According to r2SCAN+rVV10, CuSbSe (Pnma, #62) has a rigidity modulus of 24 GPa and a Young's modulus (Y) of 64 GPa.